Computed values

Within r²SCAN, TiCrSi4 [P2] is found to have a plasma energy ħω_p of 1.52 eV, a Fermi velocity vF (rms) of 1.85 ×10⁵ m/s, an interconnect figure of merit ρλ of 43.5 ×10⁻¹⁶ Ω m², a ħω_p,min of 1.12 eV, a largest principal value of ωp of 1.86 eV and a product of bulk resistivity and mean free path (ρ0λ) along the optimal axis of 29.6 ×10⁻¹⁶ Ω m². Within r²SCAN, TiNi6Cu [P4/mmm] is found to have a n(Ti 3d) per atom summed over filled states of 3.0, an EF-referenced center of mass of the occupied Ti 3d partial DOS of -2.77 eV, a n(Ni 3d) per atom summed over filled states of 8.8, an EF-referenced center of mass of the occupied Ni 3d partial DOS of -2.09 eV, a n(Cu 3d) per atom summed over filled states of 9.7 and an EF-referenced center of mass of the occupied Cu 3d partial DOS of -2.88 eV. Within r²SCAN, Mg8Pt2In [C2/m] is found to have a n(Pt 5d) per atom summed over filled states of 9.6, an EF-referenced center of mass of the occupied Pt 5d partial DOS of -3.58 eV, a n(In 5s) per atom summed over filled states of 1.7, an EF-referenced center of mass of the occupied In 5s partial DOS of -5.58 eV, a n(In 5p) per atom summed over filled states of 3.7 and an EF-referenced center of mass of the occupied In 5p partial DOS of -2.24 eV. Ti4NbN5 [C2/m] was studied in r²SCAN, where its average volume of titanium atoms by Bader partitioning equals 7.7 Å³, its average volume of niobium atoms by Bader partitioning equals 10.8 Å³ and its average volume of nitrogen atoms by Bader partitioning equals 11.1 Å³. Within r²SCAN, CaBO2(OH) [P2_1] is found to have an average volume of calcium atoms by Bader partitioning of 11.7 Å³, an average volume of hydrogen atoms by Bader partitioning of 1.8 Å³, an average volume of boron atoms by Bader partitioning of 1.6 Å³ and an average volume of oxygen atoms by Bader partitioning of 16.4 Å³. Within r²SCAN, Ca2IrPdN [P4/mmm] is found to have a G of 40.5 GPa, a Young's modulus E of 106 GPa, a Poisson ratio of 0.31, a mass per unit volume of 7.01 g cm⁻³, a bulk modulus under hydrostatic loading of 76.5 GPa and a universal anisotropy index (5G_V/GR + KV/KR − 6) of 4.7. SrLaGa3 [Cmcm] was studied in r²SCAN, where its CIELAB lightness L* equals 75, its redness (a*) equals 1, its CIELAB yellow-blue coordinate b* equals 2 and its C* (CIELAB color) equals 2. La2AgAl [P4/mmm] was studied in r²SCAN, where its CIELAB lightness L* equals 83, its redness (a*) equals 0.00, its CIELAB yellow-blue coordinate b* equals 8 and its C* (CIELAB color) equals 8. CaZrNbIr2 [I-4m2] was studied in r²SCAN, where its first-neighbor distance r(Ir–Ir) equals 2.56 Å, its shortest Nb–Ir distance equals 2.63 Å, its shortest Zr–Ir distance equals 2.63 Å and its shortest Ca–Ir distance equals 3.43 Å. Ag3GeI2F6 [C2/m] was studied in r²SCAN, where its n(I 5p) per atom summed over filled states equals 5.1, its EF-referenced center of mass of the occupied I 5p partial DOS equals -2.17 eV, its n(F 2p) per atom summed over filled states equals 5.6 and its EF-referenced center of mass of the occupied F 2p partial DOS equals -3.90 eV. Au3Zn4 [R-3m] was studied in r²SCAN, where its average interband ε₂ between 800 and 2500 nm equals 50. Within r²SCAN, Ti4ZnGa3 [Fmmm] is found to have a volume per atom of 15.4 Å³/atom. Within r2SCAN shifted to the HSE06 gap, Ta3Ni5Sb5 [C2] is found to have a n∞ of 4.27, a high-frequency relative permittivity of 18.2, a real part of the complex refractive index at 589 nm of 5.09, a zero-frequency electronic birefringence Δn(0) of 0.048, a birefringence value (Δn) at λ = 589 nm of 0.340 and a direct absorption onset at α = 1 μm⁻¹ of 1.24 eV. Within r²SCAN, Sc4CoZn [C2/c] is found to have an average volume of scandium atoms by Bader partitioning of 14.9 Å³, an average volume of cobalt atoms by Bader partitioning of 26.1 Å³ and an average volume of zinc atoms by Bader partitioning of 35.8 Å³. Within r²SCAN, Nb2FeAl3 [P6_3/mmc] is found to have a total magnetic moment per atom of 0.00 μB per atom. CdSbAsO6 [P-31c] was studied in r²SCAN, where its electron effective mass mn* (density of states) equals 0.27 m_e, its effective DOS Nc (T = 300 K) equals 3.6e+18 cm^-3, its E_CB2 − E_CB1 equals 1.73 eV, its effective hole mass equals 6.7 m_e, its mdh* equals 21 m_e and its effective density of states in the valence band at 300 K equals 2.5e+21 cm^-3.